According to r²SCAN, As on O's site in monoclinic ZrO2 (space group P21/c) (on the O site with 3 Zr neighbours at a mean 2.09 Å, net spin 0 μB at charge +3 and 1 μB at charge +2, in a metastable form at charge +3) (remark: it has rearranged away from the named sites; one charge is never the lowest (negative U); such energies were too low in their lab check) has a vertical PL energy, conduction band electron captured by the defect at q = +3 of 0.75 eV and a vertical absorption energy for exciting an electron from the defect at charge +2 to the conduction band of 3.50 eV.